Compound  Case  Theory  Remark  Emission FWHM at 0 K for electron capture in charge state +1 [eV]
baddeleyite-type HfO2  Bi_{Hf}, net spin moment: 0 μB for charge +1, 1 μB for charge 0  r2SCAN  one charge is never the lowest (negative U); such values missed their lab check  0.60